{"compound": "CuCr₃O₆", "space_group": "R3", "system": "element: Cu", "method": "PBEsol+U+V (U and V by linear response)", "PBEsol+U+V band gap [eV]": 1.17}
{"compound": "BeCoSiO₄", "space_group": "I2₁2₁2₁", "method": "DFT (r2SCAN)", "formation enthalpy [eV/atom]": -2.40}
{"compound": "ScMgSn", "space_group": "I4/mmm", "method": "DFT (r2SCAN)", "net magnetic moment μ [μ_B/atom]": 0.00}
{"compound": "CsTlF₂", "space_group": "R3̄m", "method": "hybrid DFT (HSE06)", "calculated electronic band gap [eV]": 4.81}
{"compound": "Cs₂NaTlBr₆", "space_group": "Fm3̄m", "method": "DFT (r2SCAN)", "ρ_calc [g/cm3]": 4.49, "energy above the lowest-energy combination of other phases [meV per atom]": 8, "cohesive energy [eV/atom]": 2.71}
{"compound": "YAu₉", "space_group": "P4/m", "method": "DFT (r2SCAN)", "bulk modulus B [GPa]": 132}
{"compound": "DyTmCO", "space_group": "R3m", "method": "DFT (r2SCAN)", "remark": "4f moments left out", "net magnetic moment μ [μ_B/atom]": 0.00}
{"compound": "CaGaSiH", "space_group": "P3m1", "method": "DFT (r2SCAN)", "net magnetic moment μ [μ_B/atom]": 0.00}